ordered W0.5Mo1.5O3 [P1]; r2SCAN+U; ΔE_f -1.8 eV atom⁻¹